DFT-r2SCAN predicts that Ta3Sn in Pm-3n has a critical temperature for superconductivity with Coulomb parameter μ* = 0.10 of 22 K and a critical temperature for superconductivity with Coulomb parameter μ* = 0.16 of 18 K.
r2SCAN+rVV10 and r2SCAN gives GaInZnTeSe₃ in P1 a wavenumber of the most intense Raman band of 130 1/cm, an area % of the strongest Raman peak of 35, a scattering efficiency of the strongest Raman line of 3300 ×10⁻⁹ per cm per sr, a spectrally integrated Raman efficiency (all bands) of 9500 ×10⁻⁹ per cm per sr and an average electronic contribution to the dielectric constant of 7.26.